First-principles data

Q: What does LAK on r2SCAN geometries give for a Zn atom (bonded to 5 O; to 3 O without the defect; 2.60 Å from the defect) at interstitial H (charge +1; as a hydroxyl; nearest metals Ga at 2.3 Å, Zn at 2.6 Å, Zn at 2.9 Å, Zn at 3.6 Å and Zn at 3.6 Å) in amorphous InGaZnO4 of low density (5.53 g/cm³) (remark: such values missed their lab check; a learned potential made the glass; includes a lasting rearrangement of the glass)?
A: The quadrupole coupling C_Q of ⁶⁷Zn is 30.8 MHz.